DFT results

AlGe4In3O14 (R-3m) by MACE-MPA-0 (machine-learned potential) (remark: doubtful: the cell and its end members may not have kept one structure) -> energy of mixing from In2Ge2O7 and Al2Ge2O7 in the Fd-3m structure -0.173 meV/atom